Calculated properties

Task: estimate the r²SCAN result for La2HfPt4Ge3 (#115).
Answer: platinum 5d occupation number per atom 8.9, normalized first moment of the occupied Pt 5d projected density of states about E_F -3.94 eV, germanium 4s occupation number per atom 1.4, normalized first moment of the occupied Ge 4s projected density of states about E_F -9.31 eV, germanium 4p occupation number per atom 2.9 and normalized first moment of the occupied Ge 4p projected density of states about E_F -3.69 eV

Task: estimate the r²SCAN+rVV10 result for RbBr6Cl (#1).
Answer: rubidium 4p occupation number per atom 6.0, centroid of the occupied Rb 4p PDOS (E_VBM = 0) -9.51 eV, bromine 4p occupation number per atom 5.1, centroid of the occupied Br 4p PDOS (E_VBM = 0) -1.91 eV, chlorine 3p occupation number per atom 5.3 and centroid of the occupied Cl 3p PDOS (E_VBM = 0) -1.94 eV

Q: What does r²SCAN give for La2CoGaSn (#123)?
A: The tin 5p occupation number per atom is 2.9 and the normalized first moment of the occupied Sn 5p projected density of states about E_F is -1.28 eV.

Task: estimate the r²SCAN result for LaNbNi2Sn2 (#31).
Answer: nickel 3d occupation number per atom 8.8, centroid of the occupied Ni 3d PDOS (E_VBM = 0) -2.10 eV, tin 5s occupation number per atom 1.4, centroid of the occupied Sn 5s PDOS (E_VBM = 0) -7.60 eV, tin 5p occupation number per atom 3.0 and centroid of the occupied Sn 5p PDOS (E_VBM = 0) -2.47 eV

Q: What does r²SCAN give for NbNi4Al (#12)?
A: The niobium 4d occupation number per atom is 4.4, the normalized first moment of the occupied Nb 4d projected density of states about E_F is -3.08 eV, the nickel 3d occupation number per atom is 8.9, the normalized first moment of the occupied Ni 3d projected density of states about E_F is -1.93 eV, the aluminum 3p occupation number per atom is 2.6 and the normalized first moment of the occupied Al 3p projected density of states about E_F is -3.76 eV.

Q: What does r²SCAN+rVV10 give for C6H6ClN5 (#4)?
A: The chlorine 3p occupation number per atom is 5.7 and the centroid of the occupied Cl 3p PDOS (E_VBM = 0) is -0.31 eV.

Q: What does r²SCAN+rVV10 give for Cd2SnSiAs4 (#82)?
A: The cadmium 4d occupation number per atom is 10, the centroid of the occupied Cd 4d PDOS (E_VBM = 0) is -8.46 eV, the tin 5s occupation number per atom is 1.3, the centroid of the occupied Sn 5s PDOS (E_VBM = 0) is -7.97 eV, the tin 5p occupation number per atom is 2.2 and the silicon 3p occupation number per atom is 2.4.

Q: What does r²SCAN give for Sc2Zr5Al (#38)?
A: The scandium 3d occupation number per atom is 1.8, the normalized first moment of the occupied Sc 3d projected density of states about E_F is -1.10 eV, the zirconium 4d occupation number per atom is 3.1, the normalized first moment of the occupied Zr 4d projected density of states about E_F is -1.21 eV, the aluminum 3p occupation number per atom is 2.5 and the normalized first moment of the occupied Al 3p projected density of states about E_F is -2.01 eV.

Q: What does r²SCAN give for La4AgIn12 (#229)?
A: The lanthanum 5d occupation number per atom is 2.4, the normalized first moment of the occupied La 5d projected density of states about E_F is -2.17 eV, the lanthanum 4f occupation number per atom is 0.1, the normalized first moment of the occupied La 4f projected density of states about E_F is -1.15 eV, the silver 4d occupation number per atom is 9.7 and the normalized first moment of the occupied Ag 4d projected density of states about E_F is -5.52 eV.

Q: What does r²SCAN give for CdThF6 (#225)?
A: The cadmium 4d occupation number per atom is 10, the centroid of the occupied Cd 4d PDOS (E_VBM = 0) is -4.29 eV, the thorium 6d occupation number per atom is 1.1, the centroid of the occupied Th 6d PDOS (E_VBM = 0) is -2.11 eV, the thorium 5f occupation number per atom is 0.6 and the centroid of the occupied Th 5f PDOS (E_VBM = 0) is -1.49 eV.

Task: estimate the r²SCAN result for YMgGa6 (#123).
Answer: yttrium 4d occupation number per atom 2.4, normalized first moment of the occupied Y 4d projected density of states about E_F -2.85 eV, gallium 4s occupation number per atom 1.2, normalized first moment of the occupied Ga 4s projected density of states about E_F -5.97 eV, gallium 4p occupation number per atom 2.1 and normalized first moment of the occupied Ga 4p projected density of states about E_F -3.64 eV

Q: What does r²SCAN give for TlSb(SO4)2 (P-3)?
A: The thallium 6s occupation number per atom is 2.0, the centroid of the occupied Tl 6s PDOS (E_VBM = 0) is -2.59 eV, the thallium 6p occupation number per atom is 0.4, the centroid of the occupied Tl 6p PDOS (E_VBM = 0) is -3.97 eV, the antimony 5s occupation number per atom is 1.9 and the centroid of the occupied Sb 5s PDOS (E_VBM = 0) is -5.93 eV.

Task: estimate the r²SCAN+rVV10 result for TlAgTcCl6 (#163).
Answer: thallium 6s occupation number per atom 1.9, centroid of the occupied Tl 6s PDOS (E_VBM = 0) -3.40 eV, thallium 6p occupation number per atom 0.7, silver 4d occupation number per atom 9.9, centroid of the occupied Ag 4d PDOS (E_VBM = 0) -1.61 eV and technetium 4d occupation number per atom 5.1

Task: estimate the r²SCAN result for BaMg4Ge2Si (#123).
Answer: silicon 3p occupation number per atom 4.5 and normalized first moment of the occupied Si 3p projected density of states about E_F -2.62 eV

Q: What does r²SCAN give for NbNiSb (#62)?
A: The niobium 4d occupation number per atom is 4.5, the normalized first moment of the occupied Nb 4d projected density of states about E_F is -2.61 eV, the nickel 3d occupation number per atom is 9.0, the normalized first moment of the occupied Ni 3d projected density of states about E_F is -2.42 eV, the antimony 5s occupation number per atom is 1.5 and the normalized first moment of the occupied Sb 5s projected density of states about E_F is -11.11 eV.

Task: estimate the r²SCAN+U result for CsRbFeF6 (#119).
Answer: fluorine 2p occupation number per atom 5.6 and centroid of the occupied F 2p PDOS (E_VBM = 0) -2.60 eV

Q: What does r²SCAN+rVV10 give for Ra2MgCl6 (P21/c)?
A: The chlorine 3p occupation number per atom is 5.8 and the centroid of the occupied Cl 3p PDOS (E_VBM = 0) is -1.20 eV.

Task: estimate the r²SCAN+U result for Ca3Cr2Si3O12 (#230).
Answer: chromium 3d occupation number per atom 4.1, centroid of the occupied Cr 3d PDOS (E_VBM = 0) -2.06 eV, silicon 3p occupation number per atom 0.9, centroid of the occupied Si 3p PDOS (E_VBM = 0) -4.86 eV, oxygen 2p occupation number per atom 5.2 and centroid of the occupied O 2p PDOS (E_VBM = 0) -3.22 eV

Q: What does r²SCAN give for RuAuZn (#129)?
A: The ruthenium 4d occupation number per atom is 7.4, the normalized first moment of the occupied Ru 4d projected density of states about E_F is -2.85 eV, the gold 5d occupation number per atom is 9.8, the normalized first moment of the occupied Au 5d projected density of states about E_F is -4.72 eV, the zinc 3d occupation number per atom is 10 and the normalized first moment of the occupied Zn 3d projected density of states about E_F is -7.42 eV.

Task: estimate the r²SCAN result for Sc3ZrAg2 (#123).
Answer: scandium 3d occupation number per atom 1.8, normalized first moment of the occupied Sc 3d projected density of states about E_F -1.38 eV, zirconium 4d occupation number per atom 3.3, normalized first moment of the occupied Zr 4d projected density of states about E_F -1.01 eV, silver 4d occupation number per atom 9.7 and normalized first moment of the occupied Ag 4d projected density of states about E_F -5.37 eV

Q: What does r²SCAN give for Y2Rh2Sn (#15)?
A: The tin 5p occupation number per atom is 2.9 and the normalized first moment of the occupied Sn 5p projected density of states about E_F is -3.15 eV.

Q: What does r²SCAN+U give for BiMgCrO5 (#14)?
A: The bismuth 6s occupation number per atom is 1.7, the centroid of the occupied Bi 6s PDOS (E_VBM = 0) is -9.52 eV, the bismuth 6p occupation number per atom is 1.3, the centroid of the occupied Bi 6p PDOS (E_VBM = 0) is -4.95 eV, the chromium 3d occupation number per atom is 3.9 and the centroid of the occupied Cr 3d PDOS (E_VBM = 0) is -5.04 eV.

Task: estimate the r²SCAN result for Hf5FeSn3 (P63/mcm).
Answer: hafnium 5d occupation number per atom 3.2, normalized first moment of the occupied Hf 5d projected density of states about E_F -1.96 eV, iron 3d occupation number per atom 6.7, normalized first moment of the occupied Fe 3d projected density of states about E_F -2.19 eV, tin 5s occupation number per atom 1.3 and normalized first moment of the occupied Sn 5s projected density of states about E_F -8.09 eV

Task: estimate the r²SCAN result for Ga3Al (#65).
Answer: gallium 4s occupation number per atom 1.2, normalized first moment of the occupied Ga 4s projected density of states about E_F -5.37 eV, gallium 4p occupation number per atom 1.9, normalized first moment of the occupied Ga 4p projected density of states about E_F -4.59 eV, aluminum 3p occupation number per atom 1.8 and normalized first moment of the occupied Al 3p projected density of states about E_F -4.89 eV

Task: estimate the r²SCAN+U result for Mg2NiTa2O8 (C2/c).
Answer: nickel 3d occupation number per atom 8.2, centroid of the occupied Ni 3d PDOS (E_VBM = 0) -2.24 eV, tantalum 5d occupation number per atom 2.3, centroid of the occupied Ta 5d PDOS (E_VBM = 0) -3.88 eV, oxygen 2p occupation number per atom 5.1 and centroid of the occupied O 2p PDOS (E_VBM = 0) -2.60 eV

Q: What does r²SCAN+rVV10 give for C10H10Br4Cl2CuN2 (#15)?
A: The carbon 2p occupation number per atom is 2.6, the centroid of the occupied C 2p PDOS (E_VBM = 0) is -5.68 eV, the bromine 4p occupation number per atom is 5.6, the centroid of the occupied Br 4p PDOS (E_VBM = 0) is -1.39 eV, the chlorine 3p occupation number per atom is 5.0 and the centroid of the occupied Cl 3p PDOS (E_VBM = 0) is -3.66 eV.

Q: What does r²SCAN+rVV10 give for C10H10N2O2 (#14)?
A: The carbon 2p occupation number per atom is 2.6, the centroid of the occupied C 2p PDOS (E_VBM = 0) is -5.48 eV, the hydrogen 1s occupation number per atom is 0.6, the centroid of the occupied H 1s PDOS (E_VBM = 0) is -6.71 eV, the oxygen 2p occupation number per atom is 4.7 and the centroid of the occupied O 2p PDOS (E_VBM = 0) is -4.99 eV.

Q: What does r²SCAN+rVV10 give for C12H12CuN2O8 (P-1)?
A: The nitrogen 2p occupation number per atom is 3.6, the centroid of the occupied N 2p PDOS (E_VBM = 0) is -5.24 eV, the hydrogen 1s occupation number per atom is 0.5, the centroid of the occupied H 1s PDOS (E_VBM = 0) is -6.80 eV, the copper 3d occupation number per atom is 9.2 and the centroid of the occupied Cu 3d PDOS (E_VBM = 0) is -2.16 eV.

Task: estimate the r²SCAN result for Rb3BiCd2O6 (C2/m).
Answer: rubidium 4p occupation number per atom 5.9, centroid of the occupied Rb 4p PDOS (E_VBM = 0) -10.08 eV, bismuth 6s occupation number per atom 1.0, centroid of the occupied Bi 6s PDOS (E_VBM = 0) -8.35 eV, bismuth 6p occupation number per atom 1.2 and centroid of the occupied Bi 6p PDOS (E_VBM = 0) -3.26 eV

Q: What does r²SCAN+U give for BaCu4TiO(PO4)4 (#90)?
A: The barium 5p occupation number per atom is 6.0, the centroid of the occupied Ba 5p PDOS (E_VBM = 0) is -10.09 eV, the copper 3d occupation number per atom is 9.2, the centroid of the occupied Cu 3d PDOS (E_VBM = 0) is -3.17 eV, the titanium 3d occupation number per atom is 2.0 and the centroid of the occupied Ti 3d PDOS (E_VBM = 0) is -2.96 eV.

Q: What does r²SCAN give for Eu2PdSi3 (#191)?
A: The silicon 3p occupation number per atom is 2.8 and the normalized first moment of the occupied Si 3p projected density of states about E_F is -2.95 eV.

Task: estimate the r²SCAN result for Sc3PdGa2AlGe2 (Amm2).
Answer: scandium 3d occupation number per atom 1.9, normalized first moment of the occupied Sc 3d projected density of states about E_F -2.33 eV, palladium 4d occupation number per atom 9.2, normalized first moment of the occupied Pd 4d projected density of states about E_F -4.42 eV, gallium 4s occupation number per atom 1.1 and normalized first moment of the occupied Ga 4s projected density of states about E_F -7.43 eV